We ran r²SCAN+rVV10 shifted to the HSE06 gap on C<sub>10</sub>H<sub>11</sub>NO<sub>2</sub>S [P-1] and found that its refractive index in the long-wavelength limit is 1.87, its ε<sub>∞</sub> is 3.48, its refractive index at a wavelength of 589 nm is 1.96, its long-wavelength refractive-index anisotropy is 0.626, its birefringence at 589 nm is 0.804 and its direct optical absorption onset E<sub>onset</sub> at 1 μm⁻¹ is 3.54 eV. We ran r²SCAN+rVV10 shifted to the HSE06 gap on CsNaTcCl<sub>6</sub> [P-31c] and found that its refractive index in the long-wavelength limit is 1.73, its ε<sub>∞</sub> is 3.00, its refractive index at a wavelength of 589 nm is 1.78, its long-wavelength refractive-index anisotropy is 0.003, its birefringence at 589 nm is 0.003 and its Abbe number V<sub>d</sub> is 19. When PdRe2O8 [P-3] is calculated with r²SCAN+rVV10 shifted to the HSE06 gap, the refractive index in the long-wavelength limit is 2.04, the ε<sub>∞</sub> is 4.17, the refractive index at a wavelength of 589 nm is 2.11, the long-wavelength refractive-index anisotropy is 0.012, the birefringence at 589 nm is 0.031 and the Abbe number V<sub>d</sub> is 19. When KPbBiSe<sub>3</sub> [P2<sub>1</sub>/m] is calculated with r²SCAN shifted to the HSE06 gap + spin-orbit coupling, the refractive index in the long-wavelength limit is 3.52, the ε<sub>∞</sub> is 12.4, the refractive index at a wavelength of 589 nm is 4.29, the long-wavelength refractive-index anisotropy is 0.297, the birefringence at 589 nm is 0.474 and the direct optical absorption onset E<sub>onset</sub> at 1 μm⁻¹ is 1.15 eV. When NaInThCl<sub>6</sub> [P-31c] is calculated with r²SCAN+rVV10 shifted to the HSE06 gap, the refractive index in the long-wavelength limit is 1.77, the ε<sub>∞</sub> is 3.13, the refractive index at a wavelength of 589 nm is 1.81, the long-wavelength refractive-index anisotropy is 0.007, the birefringence at 589 nm is 0.005 and the Abbe number V<sub>d</sub> is 26. When K3PmTb2Te6 [C2/m] is calculated with r²SCAN+rVV10 shifted to the HSE06 gap, the refractive index in the long-wavelength limit is 2.50, the ε<sub>∞</sub> is 6.27, the refractive index at a wavelength of 589 nm is 2.82, the long-wavelength refractive-index anisotropy is 0.180, the birefringence at 589 nm is 0.330 and the direct optical absorption onset E<sub>onset</sub> at 1 μm⁻¹ is 2.79 eV. We ran r²SCAN+rVV10 shifted to the HSE06 gap on ZnSn<sub>2</sub>F<sub>6</sub> [C2/m] and found that its refractive index in the long-wavelength limit is 1.82, its ε<sub>∞</sub> is 3.31, its refractive index at a wavelength of 589 nm is 1.86, its long-wavelength refractive-index anisotropy is 0.122, its birefringence at 589 nm is 0.139 and its Abbe number V<sub>d</sub> is 26. When C10H12ClNO3 [P21] is calculated with r²SCAN+rVV10 shifted to the HSE06 gap, the refractive index in the long-wavelength limit is 1.69, the ε<sub>∞</sub> is 2.87, the refractive index at a wavelength of 589 nm is 1.72, the long-wavelength refractive-index anisotropy is 0.220, the birefringence at 589 nm is 0.244 and the Abbe number V<sub>d</sub> is 35. When Na<sub>2</sub>Tm<sub>2</sub>B<sub>2</sub>TeO<sub>10</sub> [P2<sub>1</sub>/c] is calculated with r²SCAN shifted to the HSE06 gap, the refractive index in the long-wavelength limit is 1.75, the ε<sub>∞</sub> is 3.06, the refractive index at a wavelength of 589 nm is 1.77, the long-wavelength refractive-index anisotropy is 0.018, the birefringence at 589 nm is 0.019 and the Abbe number V<sub>d</sub> is 52. In the lab, Mg2FeO2(BO3) (Pbam) shows a refractive index of 1.865 (ludwigite, at 589 nm, middle principal value). We ran r²SCAN+U shifted to the HSE06 gap on Mg2FeO2(BO3) [Pbam] and found that its refractive index in the long-wavelength limit is 1.84, its ε<sub>∞</sub> is 3.37, its refractive index at a wavelength of 589 nm is 1.88, its long-wavelength refractive-index anisotropy is 0.059, its birefringence at 589 nm is 0.071 and its Abbe number V<sub>d</sub> is 26. When SnGeO4 [Cmmm] is calculated with r²SCAN shifted to the HSE06 gap, the refractive index in the long-wavelength limit is 1.94, the ε<sub>∞</sub> is 3.77, the refractive index at a wavelength of 589 nm is 1.98, the long-wavelength refractive-index anisotropy is 0.077, the birefringence at 589 nm is 0.074 and the Abbe number V<sub>d</sub> is 36. When K3Na3MnCl8 [R-3m] is calculated with r²SCAN+U+rVV10 shifted to the HSE06 gap, the refractive index in the long-wavelength limit is 1.59, the ε<sub>∞</sub> is 2.52, the refractive index at a wavelength of 589 nm is 1.61, the long-wavelength refractive-index anisotropy is 0.005, the birefringence at 589 nm is 0.005 and the Abbe number V<sub>d</sub> is 47. When TbTmH<sub>2</sub>Br<sub>4</sub> [P-6m2] is calculated with r²SCAN+rVV10 shifted to the HSE06 gap, the refractive index in the long-wavelength limit is 2.09, the ε<sub>∞</sub> is 4.37, the refractive index at a wavelength of 589 nm is 2.15, the long-wavelength refractive-index anisotropy is 0.070, the birefringence at 589 nm is 0.084 and the Abbe number V<sub>d</sub> is 26. We ran r²SCAN+U shifted to the HSE06 gap on Mg<sub>2</sub>VO<sub>4</sub> [I4<sub>1</sub>/amd] and found that its refractive index in the long-wavelength limit is 1.91, its ε<sub>∞</sub> is 3.66, its refractive index at a wavelength of 589 nm is 1.97, its long-wavelength refractive-index anisotropy is 0.011, its birefringence at 589 nm is 0.006 and its direct optical absorption onset E<sub>onset</sub> at 1 μm⁻¹ is 2.57 eV. When Li<sub>4</sub>TmY<sub>3</sub>Se<sub>8</sub> [R-3m] is calculated with r²SCAN shifted to the HSE06 gap, the refractive index in the long-wavelength limit is 2.45, the ε<sub>∞</sub> is 6.02, the refractive index at a wavelength of 589 nm is 2.62, the long-wavelength refractive-index anisotropy is 0.100, the birefringence at 589 nm is 0.137 and the direct optical absorption onset E<sub>onset</sub> at 1 μm⁻¹ is 3.55 eV. We ran r²SCAN+rVV10 shifted to the HSE06 gap on Fr<sub>2</sub>MgSe<sub>2</sub> [Ibam] and found that its refractive index in the long-wavelength limit is 2.02, its ε<sub>∞</sub> is 4.09, its refractive index at a wavelength of 589 nm is 2.11, its long-wavelength refractive-index anisotropy is 0.028, its birefringence at 589 nm is 0.032 and its Abbe number V<sub>d</sub> is 15.